{"formula": "the reaction NiCp(NO)* → Ni(NO)* + (Cp)* on Al/Ni-terminated NiAl(110)", "xc": "RPBE//rev-vdW-DF2", "activation energy from the adsorbed reactant [eV]": 1.98, "TS energy vs. gas-phase reactant [eV]": 1.40}
{"formula": "the reaction CH2CHCCH* → CH2CHCC* + H* on Mo/N-terminated β-Mo2N(001)", "xc": "RPBE//rev-vdW-DF2", "remark": "the program warned about an electronic state", "activation energy from the adsorbed reactant [eV]": 0.48, "TS energy vs. gas-phase reactant [eV]": -1.73}
{"formula": "splitting of chemisorbed CHCHCHC into adsorbed CCHCHC and a hydrogen adatom on Al-terminated θ-CuAl2(001)", "xc": "r2SCAN+rVV10//rev-vdW-DF2", "remark": "the same calculation in rev-vdW-DF2 missed its lab check", "activation energy from the adsorbed reactant [eV]": 1.50}
{"formula": "the reaction cyclo[CH2CH2CH2CH2CH2CH2CHCH]* → cyclo[CH2CH2CH2CHCH2CH2CHCH]* + H* on Si-terminated IrSi(011) (axes b < a < c)", "xc": "optB88-vdW//rev-vdW-DF2", "remark": "the same calculation in rev-vdW-DF2 missed its lab check", "activation energy from the adsorbed reactant [eV]": 1.88, "TS energy vs. gas-phase reactant [eV]": 0.48}
{"formula": "surface decomposition of SiHCl* to SiH* + Cl* on the Si termination of NbSi2(10-12)", "xc": "RPBE//rev-vdW-DF2", "remark": "the saddle is mainly another motion than the bond's breaking", "activation energy from the adsorbed reactant [eV]": 0.48}
{"formula": "elementary step H2O* + * → OH* + H* on tetragonal WSi2(112) with Si termination", "xc": "r2SCAN+rVV10//rev-vdW-DF2", "remark": "the same calculation in rev-vdW-DF2 missed its lab check", "activation energy from the adsorbed reactant [eV]": 0.43, "TS energy vs. gas-phase reactant [eV]": -0.16}
{"formula": "splitting of surface-bound SiCl3N(C(CH3)(NCH(CH3)2))(CH(CH3)2) into surface-bound SiCl3 and N,N'-diisopropylacetamidinate fragments on the Si-terminated (111) face of NiSi2", "case": "iPr-amd: N,N'-diisopropylacetamidinate", "xc": "r2SCAN+rVV10//rev-vdW-DF2", "remark": "the same calculation in rev-vdW-DF2 missed its lab check; a lower, chelated state may have been missed; the saddle is mainly another motion than the bond's breaking", "activation energy from the adsorbed reactant [eV]": 0.76}
{"formula": "bond scission of adsorbed SiSiSi that gives Si2* and Si* on rhodium (111)", "xc": "RPBE//rev-vdW-DF2", "remark": "an adsorbate's atoms are at most weakly bonded to each other", "activation energy from the adsorbed reactant [eV]": 0.16}
{"formula": "the reaction cyclo[C(CHCH2)CHCHCHCH]* → cyclo[C(CHCH)CHCHCHCH]* + H* on Ru(0001)", "xc": "rev-vdW-DF2", "remark": "this method missed its lab check", "activation energy from the adsorbed reactant [eV]": 0.42}
{"formula": "CCHCHCCCO* → CCHCHCC* + CO* on Mo(111)", "xc": "optB88-vdW//rev-vdW-DF2", "remark": "the same calculation in rev-vdW-DF2 missed its lab check; the barrier may be too low, as DFT didn't follow the whole path", "activation energy from the adsorbed reactant [eV]": 0.65}
{"formula": "bond scission of adsorbed CH2COH that gives CHCOH* and H* on nickel (111)", "xc": "RPBE//rev-vdW-DF2", "remark": "the saddle is mainly another motion than the bond's breaking", "activation energy from the adsorbed reactant [eV]": 0.28}
{"formula": "SiH3Cl* -> SiH2Cl* + H* on δ-Ni2Si(100) with Ni termination, in the b < a < c setting", "xc": "r2SCAN+rVV10//rev-vdW-DF2", "remark": "the same calculation in rev-vdW-DF2 missed its lab check; it probably has a faster way to split", "activation energy from the adsorbed reactant [eV]": 0.04, "TS energy vs. gas-phase reactant [eV]": -2.08}
{"formula": "the reaction MoO2Br2* → MoOBr2* + O* on Si-terminated Mo3Si(110)", "xc": "RPBE//rev-vdW-DF2", "remark": "it probably has a faster way to split", "activation energy from the adsorbed reactant [eV]": 0.71, "TS energy vs. gas-phase reactant [eV]": -0.62}
{"formula": "SiHCl* → SiH* + Cl* on Co/Si-terminated CoSi(100)", "xc": "optB88-vdW//rev-vdW-DF2", "remark": "the same calculation in rev-vdW-DF2 missed its lab check", "activation energy from the adsorbed reactant [eV]": 0.17}
{"formula": "the reaction H2O2* → 2 OH* on Cu(111)", "xc": "r2SCAN+rVV10//rev-vdW-DF2", "remark": "the same calculation in rev-vdW-DF2 missed its lab check", "activation energy from the adsorbed reactant [eV]": 0.05, "TS energy vs. gas-phase reactant [eV]": -0.49}
{"formula": "cleavage of one Al–Cl bond in adsorbed Al(N(CH3)2)Cl2 to give adsorbed Al(N(CH3)2)Cl and Cl on Al-terminated Al3Ta(110)", "xc": "rev-vdW-DF2", "remark": "this method missed its lab check; the top lies below the separated reactants or products", "activation energy from the adsorbed reactant [eV]": 0.47, "TS energy vs. gas-phase reactant [eV]": -2.27}